compound  symmetry  system  functional  remark  result
Si(100)-(2×1)-H phase with all dimers doubly occupied as H–Si–Si–H  -  band of the scissor of CH2 bonded to C and Si (one mode per cell) at the reacting site after the step Si-H* + Si(nPr)Cl3 → Si-Si(nPr)Cl2* + HCl, lateral cell size 1.2 nm²  GGA-PBEsol  the product may have lower forms  harmonic normal-mode frequency 1358 cm^-1
InGaZnO4  P2/m, No. 10  pair made of a gallium monovacancy and tungsten on the indium site (VGa–WIn), Ga and Zn ordered in rows, charge +2, spin 1, on the In site with 6 O at a mean 2.19 Å, about C1 symmetry, nucleus: O with 1 Ga at 1.88 Å and 1 Zn at 1.98 Å, 3.6 Å from the atom with the most spin  HSE06 hybrid DFT  -  p-orbital spin population in the atom's PAW sphere 0.670 electrons
initially bare TiN(100), then modified (N replaced by 3 Cl: 1.4 per nm²)  -  recoil ejection of Cl from the surface, kick along the outward normal to the Cl atom, which has 1 Cl-Ti bond to the surface and is outermost, 0.71 nm² cell at 0 K  r2SCAN+rVV10 on r2SCAN geometries  not checked against measurements  neutral Cl removal energy at frozen geometry 4.42 eV
bare Mo(110)  -  Ru atom (bonded to 8 C, and to Mo of the surface) of intact adsorbed RuCpEt(CO)2, coverage 0.89 per nm²  RPBE ΔSCF on r2SCAN+rVV10 geometries  its lab check passed, but had no case like this; its calibration, in a metal, may not carry over; less sure for a transition metal in a compound  binding energy of the Ru 3d5/2 photoemission line (zero at the Fermi level, calibrated using one measured line) 280.54 eV
amorphous Si3N4 with surface densities of 4.3 NH2 and 4.3 NH per nm²  -  reaction N-H* + HfCl4 → N-HfCl3* + HCl at a full inhibitor layer of methanesulfonic acid (bound by MeSO3H + NH2* → CH3SO3* + NH3; 3.4 per nm²), less one molecule per cell,, lateral cell area: 1.16 nm²  r2SCAN+rVV10  an unconfirmed saddle; one patch of a glass that a learned potential made; the slab has a lower form  transition-state Hf–N distance (reacting atoms) 2.21 Å; shorter of the two reacting N-H distances at the TS 1.49 Å; TS N···H distance, longer reacting contact 4.00 Å; transition-state Hf–Cl distance (reacting atoms) 3.84 Å; transition-state H–Cl distance (reacting atoms) 1.50 Å
gaseous TiCl3(NSi2H6)  -  name: trichloro(disilylamido)titanium  ωB97X-D3(BJ)  -  shortest centre–ligand Ti–Cl bond distance 2.179 Å; maximum centre-to-ligand Ti–Cl distance 2.187 Å; distance between Ti and N 1.819 Å; θ(Cl–Ti–Cl) 111 deg; smallest angle between Ti–Cl and Ti–N bonds at the same Ti atom 105 deg; maximum bond angle θ(Cl-Ti-N) 109 deg
Mg-substituted rutile TiO2 (8-f.u. supercell, 1 Mg_Ti, 1 oxygen vacancy)  -  coherent epitaxial (101) film on RuO2, most stable of the arrangements tested, P1 structure, in the ideal rutile frame  r2SCAN+rVV10  this method missed its lab check; for one orientation of the dopants; r2SCAN+rVV10 missed a lab check of how strain shifts anatase's soft mode; undoped rutile TiO2 comes out much too soft  a-axis soft-mode frequency 93 cm^-1; soft-mode frequency along the b axis 125 cm^-1; soft TO mode frequency for E ∥ c 125 cm^-1; a-axis soft-mode contribution normalized to the a-axis ionic dielectric constant 0.15; proportion of the ionic dielectric response along b arising from the soft phonon 0.17; fraction of the c-axis ionic permittivity due to the soft mode 0.10
the intermediate in the aqueous cleavage of the Si-N bond of Si(OH)3-NH2 (a cluster model of silicon nitride) by HF with HCl  -  3 further explicit waters, etchant at 1 mol/L, its parts already together, associative path; at this point: adduct  B3LYP-D4/C-PCM  -  Si(central)–N(leaving) bond length 1.943 Å; internuclear separation R(Si–F) of the new bond 1.702 Å; angle between the newly formed bond and the leaving-group bond 180 deg
non-crystalline In–Ga–Zn oxide with [In]:[Ga]:[Zn] = 2:1:1  -  O atom (bonded to 3 In; 2.97 Å from the defect) at an O vacancy (charge +2; the missing O was bonded to 2 In and 2 Zn; nearest metals Zn at 1.8 Å, Zn at 2.1 Å, In at 2.3 Å, In at 2.7 Å and Ga at 3.3 Å)  r2SCAN meta-GGA  such values missed their lab check; a learned potential made the glass; includes a lasting rearrangement of the glass  nuclear quadrupole coupling constant C_Q of ¹⁷O 4.76 MHz; asymmetry ηQ of the quadrupole coupling tensor 0.54
CH3CH(CH3)NCHCHNC(CH2)CH3* → CH3CH(CH3)NCHCHNC(CH)CH3* + H* on Al/Ni-terminated NiAl(110)  -  -  RPBE//rev-vdW-DF2  not checked against measurements  energy change of the surface reaction, each species adsorbed on its own 0.05 eV
a-SiO2 with an OH site density of 4.1 sites/nm²  -  reaction O-H* + Ru(EtCp)2 → O-Ru(EtCp)* + EtCpH (Ru(EtCp)2 = bis(ethylcyclopentadienyl)ruthenium) at a full inhibitor layer of 1,2,4-triazole (bound by triazole + OH* → C2H2N3* + H2O; 3.4 per nm²), lateral cell area: 1.45 nm²  r2SCAN+rVV10  not checked against measurements; from a constrained structure, not a true saddle; one patch of a glass that a learned potential made; the slab has a lower form  ETS − E(separated reactants) 5.32 eV; ETS − EIS, with the adsorbed state as initial state (IS) 6.11 eV
bare AlN(10-10)  -  surface Al atom (bonded to 3 N, and to Cl of the adsorbate; level with the adsorbate-free surface's top heavy atom; Al-N 1.84 to 1.91 Å, Al-adsorbate Cl 2.29 Å; one of 2 alike) beside intact adsorbed HfCl4, coverage 1.08 per nm²  r2SCAN ΔSCF on r2SCAN+rVV10 geometries  its lab check passed, but had no case like this; its calibration, in a metal, may not carry over  Al 2p3/2 core ionization energy (relative to the vacuum level of the surface with no adsorbate, calibrated using one experimental peak) 78.79 eV